DFT results

Compound	Space group	System	Theory	Computed band gap [eV]	measured
MgPb4SSe4	I4/m	-	LDA	0.7	-
ScSb3S3Te3	Pm	-	GW (G0W0 from r2SCAN)	0.7	-
Sn6H16O4P2	P-1	-0.75% biaxial strain in the (100) plane	r²SCAN	3.0	-
Ba2AgAl2O6	C2/m	-	MVS	0.0	-
FeMoB2	Amm2	-	PBEsol+DMFT	0.0	-
C3H5N9	P-1	-	HSE06+D3(BJ)	4.6	-
Cs2CaZn2Te4	C2/m	-	HSE	2.2	-
Sc3Al2Ga2N7	R3m	-	GW (G0W0 from r2SCAN)	2.3	-
C16H22O8	P-1	at 3 GPa	GW (G0W0 from r2SCAN)	5.1	-
Au8Ag	I4/mmm	-	HSE	0.0	-
Ga4Al2As3Sb3	P3m1	-	GGA-PBEsol	0.0	-
Ba4Hf3S10	I4/mmm	+1.2% shear strain between [100] and [001]	HSE	1.4	-
BaPt2Sb2	I4/mmm	-	MS2	0.0	BaPt2Sb2 (CaBe2Ge2 type, P4/nmm): band gap = 0 eV (a metal, no gap)
CeRu2Sb2	I4/mmm	-	HSE	0.0	-
TiMo5	Cmmm	-	HSE	0.0	-
LiCa2AgCl6	R3	at 1 GPa	N12	4.1	-